compound	symmetry	method	compression modulus [GPa]
Fe2Pd6Cu	Fmmm	PET-OMat-S (machine-learned potential)	148
RbK3Sn2I12	No. 1	MACE-MPA-0 (machine-learned potential)	8